Within DD-r2SCAN, W substituting for Hf paired with a vacant Hf site (WHf–VHf) in monoclinic hafnium oxide (total magnetic moment 1 μB for q = +1 and 0 μB for q = 0, metastable configuration at q = 0) (remark: one charge is never the lowest (negative U); such values missed their lab check) is found to have a free-to-bound emission linewidth at 0 K (electron capture in charge state +1) of 0.53 eV. Ga substituting for Si paired with a vacant Si site (GaSi–VSi) in 4H-silicon carbide (at two h-type Si lattice sites, spin moment 1 μB in the 0 charge state and 2 μB in the -1 charge state, the -1 state being metastable rather than the lowest-energy form) was studied in DFT (r2SCAN) (remark: the same atoms are lower as another defect; may be a broken-symmetry spin state; the spin is unsure; the pair isn't bound at some charges; such values missed their lab check), where its free-to-bound emission linewidth at 0 K (electron capture in charge state 0) equals 0.32 eV. C substituting for N (CN) in sinoite (disilicon dinitride oxide) (spin magnetic moments of 1 and 0 μB in charge states 0 and -1, respectively) was studied in HISS (remark: such values missed their lab check), where its free-to-bound emission linewidth at 0 K (electron capture in charge state 0) equals 0.69 eV and its free-to-bound emission linewidth at 0 K (hole capture in charge state -1) equals 0.69 eV. Ca on Al's site next to a vacancy of N in wurtzite AlN in P63mc (net spin 0 μB at charge +2 and 1 μB at charge +1) was studied in DFT (r2SCAN) (remark: such values missed their lab check), where its free-to-bound emission linewidth at 0 K (electron capture in charge state +2) equals 0.55 eV.